Computed values

We ran MACE-MPA-0 (machine-learned potential) on a (1 0 0)-oriented surface of stishovite (O2Si) (6.3 Å film) and found that its surface energy is 1.0 J m⁻². In experiments on O2Si (phase not stated), the mean surface energy is 0.307 J/m² (silica). We ran PBE+D3(BJ) on the V(Zn)^0 defect (site 4 of 6) in S5SeZn6 in P3m1 (36-atom cell) (remark: doubtful: the moment doesn't fit the electron count, so bands are partly filled on this k-mesh) and found that its computed largest gap near EF is 1.792 eV and its computed HOMO-LUMO gap is 0.000 eV. When a 2D slab of BrIPb in P3m1 (3 layers) is calculated with rev-vdW-DF2, the computed VBM–CBM gap is 2.2 eV. We ran DFT (PBEsol) on the AsCoLi(0 0 1) surface in P4/nmm (18.2 Å film) and found that its density of states within about 0.2 eV of the Fermi energy is 0.752 states/eV per atom. When the Al2As3In(0 1 0) surface in Imm2 (6.2 Å film) is calculated with PBEsol+D3(BJ) (remark: doubtful: it includes the strain energy of another functional's geometry), the surface energy is 1.1 J m⁻². We ran DFT (r2SCAN) on YInAlN3 in P3m1 and found that its volume is 12 A^3/atom. When the ordered CdS0.5Se0.5(11-20) surface in R3m (6.3 Å film) is calculated with DFT (PBEsol), the mean nearest-neighbor separation is 2.500 Å, the geometric slab thickness excluding atomic radii is 4.664 Å and the shortest interatomic distance is 2.447 Å. When the V(Na)^0 defect (12-fold site) in Be3Na2S4 in P-6m2 (27-atom cell, from the pure elements) is calculated with DFT (PBEsol), the defect formation enthalpy ΔHf is 2.7 eV.